First-principles data

Formula, Space group, Functional, Volume of the MLFF-optimized structure without DFT optimization [Å³/atom], Energy of formation ΔEf from a machine-learned interatomic potential at the geometry optimized with that potential rather than DFT [eV per atom], "ML-potential decomposition energy (negative if stable, structure relaxed by the potential and not by DFT) [meV atom⁻¹]"
TiTaW2C4, R-3m, "a learned potential, on a structure that the potential relaxed and DFT didn't", 10.36, -0.354, 188
VSiB, Cmcm, "a learned potential, on a structure that the potential relaxed and DFT didn't", 9.97, -0.530, 47
SrAs, P41212, "a learned potential, on a structure that the potential relaxed and DFT didn't", 31.69, -1.152, 101
Na2YB6C6, P-31m, "a learned potential, on a structure that the potential relaxed and DFT didn't", 10.84, -0.167, 137
NaIn2As2, R-3m, "a learned potential, on a structure that the potential relaxed and DFT didn't", 26.54, -0.313, 84
LiSn2, P6/mmm, "a learned potential, on a structure that the potential relaxed and DFT didn't", 23.40, -0.176, 61
TmCoTe, F-43m, "a learned potential, on a structure that the potential relaxed and DFT didn't", 19.80, -0.811, 224
Nb2IrC, R-3m, "a learned potential, on a structure that the potential relaxed and DFT didn't", 13.78, -0.518, 152
CsLiGaF5, C2/c, "a learned potential, on a structure that the potential relaxed and DFT didn't", 14.72, -3.083, 21
AgPt2Rh3As6Se6, P-3, "a learned potential, on a structure that the potential relaxed and DFT didn't", 18.17, -0.490, 61
MgAl2As2Te2S2, R-3m, "a learned potential, on a structure that the potential relaxed and DFT didn't", 24.84, -0.800, 58
TaWN2, P-6m2, "a learned potential, on a structure that the potential relaxed and DFT didn't", 10.38, -0.673, 135
Rb3LiF4, R-3c, "a learned potential, on a structure that the potential relaxed and DFT didn't", 18.98, -2.936, 29
Sc3OS3, I4132, "a learned potential, on a structure that the potential relaxed and DFT didn't", 17.07, -2.345, 282
Pd16Ga6O25, Cm, "a learned potential, on a structure that the potential relaxed and DFT didn't", 11.57, -1.080, 48
SrGa2As2O2Te2, R-3m, "a learned potential, on a structure that the potential relaxed and DFT didn't", 23.27, -1.241, 134
PbP, Fm-3m, "a learned potential, on a structure that the potential relaxed and DFT didn't", 23.18, 0.231, 232
FeBeB, Cmcm, "a learned potential, on a structure that the potential relaxed and DFT didn't", 7.85, -0.235, 37
AgRh2Ir3Sb4Se8, P-3, "a learned potential, on a structure that the potential relaxed and DFT didn't", 19.67, -0.465, 51
BiNbMo4O16, Pma2, "a learned potential, on a structure that the potential relaxed and DFT didn't", 13.46, -1.963, 71
Ba2LuTaS6, P21/c, "a learned potential, on a structure that the potential relaxed and DFT didn't", 24.34, -1.997, 43